Q: What does r2SCAN meta-GGA give for rhombohedral magnesium hexafluorozirconate (MgZrF₆) (R3̄, No. 148)?
A: The shear modulus is 23 GPa and the Young's modulus E is 39 GPa.

Q: What does r2SCAN+rVV10 give for monoclinic S5 Te4 (C2, No. 5)?
A: The shear modulus is 11 GPa and the Young's modulus E is 27 GPa.

Task: estimate the r2SCAN+U result for tetragonal Ba1 O6 Ti4 (P4/mmm, No. 123).
Answer: shear modulus 98 GPa and Young's modulus E 248 GPa

Task: estimate the r2SCAN meta-GGA result for rhombohedral C1 Hf2 N1 (R3̄m, No. 166).
Answer: shear modulus 199 GPa and Young's modulus E 477 GPa

Task: estimate the r2SCAN meta-GGA result for La3SmNi4 (Pmm2).
Answer: shear modulus 15 GPa and Young's modulus E 41 GPa

Q: What does r2SCAN meta-GGA give for rhombohedral Ge2 N4 Si1 (R3̄, No. 148)?
A: The shear modulus is 101 GPa and the Young's modulus E is 262 GPa.

Q: What does r2SCAN meta-GGA give for Ru3Pt (P-6m2)?
A: The shear modulus is 148 GPa and the Young's modulus E is 384 GPa.

Task: estimate the r2SCAN meta-GGA result for Sc4RuPd3 (P4/mmm).
Answer: shear modulus 49 GPa and Young's modulus E 130 GPa